First-principles data

When tetragonal ordered Cd0.8Zn0.2S (I-4) is calculated with r2SCAN+rVV10, the calculated band gap is 1.68 eV.

We ran DFT-r2SCAN on the (0 1 0) surface plane of orthorhombic Sc2Ni3Si4 (Cmce) (spin polarization neglected) and found that its surface formation energy is 1.83 J/m².

We ran the RPA on the bulk modulus (on r2SCAN's orbitals) on orthorhombic SrTeS3 (Pna2_1) and found that its RPA bulk modulus is 31 GPa.

We ran r2SCAN+rVV10 on tetragonal MnSn4 (I4/mmm) (spin polarization neglected) and found that its E_f is 0.21 eV/atom.

When MgAu7Al2 (I4/mmm) is calculated with DFT-r2SCAN, the net magnetization is 0.00 μB/atom.

We ran DFT-r2SCAN on orthorhombic Mn6CoRu (Cmmm) (spin polarization neglected) and found that its volume per atom is 10.8 Å^3/atom.

We ran DFT-r2SCAN on cubic Ni21B6Sb2 (Fm-3m) and found that its calculated band gap is 0.00 eV.

When hexagonal Hf2CSb (P6_3/mmc) is calculated with r2SCAN, harmonic, the lowest zone-center optical phonon frequency from r2SCAN (imaginary modes shown as negative) is 59 1/cm, the highest Γ-point phonon frequency without LO-TO splitting (r2SCAN) is 557 1/cm, the r2SCAN minimum phonon frequency ω_min over cell-doubling modes (< 0 if imaginary) is 36 1/cm, the most negative vibrational frequency with the r2SCAN meta-GGA (0 if all frequencies are real) is 0 1/cm, the maximum phonon energy ħω_max (r²SCAN) is 557 1/cm and the r²SCAN mean phonon frequency is 231 1/cm.

When orthorhombic MnSbO3 (Pnma) is calculated with r2SCAN+U, the E_f is -1.64 eV/atom.

When orthorhombic ordered CdTe0.25Se0.75 (Pmm2) is calculated with DFT-HSE06, the calculated band gap is 1.28 eV.

We ran AFQMC on the volume (against r2SCAN+rVV10) on cubic CsSnCl3 (Pm-3m) and found that its relative AFQMC correction to the equilibrium volume is 0.7 %.

We ran DFT-r2SCAN on the (1 0 0) surface plane of tetragonal LiY2TlO (P4/mmm) and found that its surface formation energy is 1.15 J/m².

We ran r2SCAN+U on Sr(VO)2(PO4)2 (Fdd2) and found that its E_f is -2.73 eV/atom.

We ran DFT-r2SCAN on Ca2ZnSn3 (P63/mmc) and found that its calculated density is 5.03 g/cm^3, its formation energy with respect to competing phases is 32 meV per atom, its E_coh is 3.11 eV/atom and its DOS at EF is 0.10 per eV per atom.

We ran DFT-HSE06 on tetragonal CuMnTeO6 (P4_2nm) and found that its calculated direct band gap is 1.46 eV.

We ran DFT-r2SCAN on the (1 1 0) surface plane of tetragonal CaFe4B4 (P4_2/n) and found that its work function Φ is 2.70 eV.